{"formula": "wurtzite BP(10-10) surface", "case": "11.0-Å-thick slab", "xc": "DFT-r2SCAN", "average distance from each atom to its closest neighbor [Å]": 1.914, "slab thickness between the outermost nuclei [Å]": 9.219, "shortest interatomic distance [Å]": 1.823}
{"formula": "Hf2ZnC(10-10) surface", "sg": "P6_3/mmc", "case": "11.2-Å-thick slab", "xc": "DFT-r2SCAN", "average distance from each atom to its closest neighbor [Å]": 2.343, "slab thickness between the outermost nuclei [Å]": 9.668, "shortest interatomic distance [Å]": 2.196}
{"formula": "TaPt2SSe5", "sg": "Cm", "case": "two-dimensional (2D) nanosheet, thickness 1 layer", "xc": "r2SCAN+D3(BJ)", "average distance from each atom to its closest neighbor [Å]": 2.465, "thickness t measured between outermost atomic centres [Å]": 3.466, "unit cell dimension a [Å]": 3.595, "unit cell dimension b [Å]": 18.29}
{"formula": "At", "sg": "Cmce", "case": "two-dimensional (2D) nanosheet, 3 ML", "xc": "HSE06+D3", "average distance from each atom to its closest neighbor [Å]": 2.934, "thickness t measured between outermost atomic centres [Å]": 8.164, "mean interlayer distance [Å]": 4.082}
{"formula": "Au6Ag2Zn3(001) surface", "sg": "C2/m", "case": "10.3-Å-thick slab", "xc": "DFT-r2SCAN", "average distance from each atom to its closest neighbor [Å]": 2.647, "slab thickness between the outermost nuclei [Å]": 8.998, "shortest interatomic distance [Å]": 2.578}
{"formula": "La2GeI2", "sg": "P-3m1", "case": "two-dimensional (2D) nanosheet, 2 ML", "xc": "r2SCAN+D3(BJ)", "average distance from each atom to its closest neighbor [Å]": 3.172, "thickness t measured between outermost atomic centres [Å]": 18.37, "mean interlayer distance [Å]": 10.89}
{"formula": "InAlSe2(100) surface", "sg": "C2/c", "case": "12.0-Å-thick slab", "xc": "DFT-r2SCAN", "average distance from each atom to its closest neighbor [Å]": 2.531, "slab thickness between the outermost nuclei [Å]": 10.56, "shortest interatomic distance [Å]": 2.397}
{"formula": "Y2Sb", "case": "(001) surface slab, ~8 Å thick, outermost Y replaced by Sc", "xc": "DFT-PBEsol", "average distance from each atom to its closest neighbor [Å]": 3.124, "thickness t measured between outermost atomic centres [Å]": 5.104, "nearest-neighbour separation between a substitutional atom and the host film [Å]": 3.125}
{"formula": "wolframite-type MgWO4", "sg": "P2/c", "case": "(001) surface, 7.4 Å film", "xc": "DFT-PBEsol", "average distance from each atom to its closest neighbor [Å]": 1.850, "slab thickness between the outermost nuclei [Å]": 6.786, "shortest interatomic distance [Å]": 1.767}
{"formula": "HfNb2VC4(100) surface", "sg": "I4/mmm", "case": "6.6-Å-thick slab", "xc": "DFT-r2SCAN", "average distance from each atom to its closest neighbor [Å]": 2.132, "slab thickness between the outermost nuclei [Å]": 4.527, "shortest interatomic distance [Å]": 1.978}
{"formula": "MgIrP(010) surface", "sg": "P2_1/c", "case": "5.2-Å-thick slab", "xc": "DFT-r2SCAN", "average distance from each atom to its closest neighbor [Å]": 2.419, "slab thickness between the outermost nuclei [Å]": 3.905, "shortest interatomic distance [Å]": 2.243}
{"formula": "La2Sc2Ge2N(100) surface", "sg": "I4/mmm", "case": "10.9-Å-thick slab", "xc": "DFT-r2SCAN", "average distance from each atom to its closest neighbor [Å]": 2.522, "slab thickness between the outermost nuclei [Å]": 8.895, "shortest interatomic distance [Å]": 2.176}
{"formula": "SrHgSn", "sg": "P63mc", "case": "(11-20) surface, 7.4 Å film", "xc": "DFT-PBEsol", "average distance from each atom to its closest neighbor [Å]": 3.061, "slab thickness between the outermost nuclei [Å]": 5.397, "shortest interatomic distance [Å]": 2.907}
{"formula": "V2Pt3Zn(110) surface", "sg": "P4/mmm", "case": "7.7-Å-thick slab", "xc": "DFT-r2SCAN", "average distance from each atom to its closest neighbor [Å]": 2.615, "slab thickness between the outermost nuclei [Å]": 6.318, "shortest interatomic distance [Å]": 2.571}
{"formula": "Ga3Al2P4Sb(010) surface", "sg": "Cm", "case": "7.9-Å-thick slab", "xc": "DFT-HSE06", "average distance from each atom to its closest neighbor [Å]": 2.365, "slab thickness between the outermost nuclei [Å]": 6.970, "shortest interatomic distance [Å]": 2.318}
{"formula": "Rh4NiIn5(110) surface", "sg": "P4/mmm", "case": "4.4-Å-thick slab", "xc": "DFT-r2SCAN", "average distance from each atom to its closest neighbor [Å]": 2.726, "slab thickness between the outermost nuclei [Å]": 2.599, "shortest interatomic distance [Å]": 2.646}
{"formula": "KNaZnSe2", "case": "(001) surface slab, approximately 8 Å thick, indexed in the ordered unit cell, with S on the outermost Se sites", "xc": "DFT-PBEsol", "average distance from each atom to its closest neighbor [Å]": 2.561, "thickness t measured between outermost atomic centres [Å]": 6.142, "nearest-neighbour separation between a substitutional atom and the host film [Å]": 2.170}
{"formula": "LaYAgZn(110) surface", "sg": "P4mm", "case": "7.7-Å-thick slab", "xc": "DFT-r2SCAN", "average distance from each atom to its closest neighbor [Å]": 3.053, "slab thickness between the outermost nuclei [Å]": 5.252, "shortest interatomic distance [Å]": 2.951}
{"formula": "CaSnS2", "sg": "P4/nmm", "case": "(001) surface, 11.4 Å film", "xc": "DFT-HSE06", "average distance from each atom to its closest neighbor [Å]": 2.718, "slab thickness between the outermost nuclei [Å]": 8.410, "shortest interatomic distance [Å]": 2.686}
{"formula": "Hf3PTe3(010) surface", "sg": "P2_1/m", "case": "9.6-Å-thick slab", "xc": "DFT-r2SCAN", "average distance from each atom to its closest neighbor [Å]": 2.630, "slab thickness between the outermost nuclei [Å]": 8.890, "shortest interatomic distance [Å]": 2.428}
{"formula": "ScCo6Ge4Si2(10-11) surface", "sg": "P6/mmm", "case": "7.4-Å-thick slab", "xc": "DFT-r2SCAN", "average distance from each atom to its closest neighbor [Å]": 2.363, "slab thickness between the outermost nuclei [Å]": 6.410, "shortest interatomic distance [Å]": 2.249}
{"formula": "Sc5Sb4S(110) surface", "sg": "I4/mmm", "case": "11.4-Å-thick slab", "xc": "DFT-r2SCAN", "average distance from each atom to its closest neighbor [Å]": 2.765, "slab thickness between the outermost nuclei [Å]": 9.136, "shortest interatomic distance [Å]": 2.532}
{"formula": "MgScPt(10-10) surface", "sg": "P-62m", "case": "12.3-Å-thick slab", "xc": "DFT-r2SCAN", "average distance from each atom to its closest neighbor [Å]": 2.682, "slab thickness between the outermost nuclei [Å]": 10.61, "shortest interatomic distance [Å]": 2.590}
{"formula": "MoNi2Al(110) surface", "sg": "P4/mmm", "case": "7.6-Å-thick slab", "xc": "DFT-r2SCAN", "average distance from each atom to its closest neighbor [Å]": 2.410, "slab thickness between the outermost nuclei [Å]": 6.160, "shortest interatomic distance [Å]": 2.315}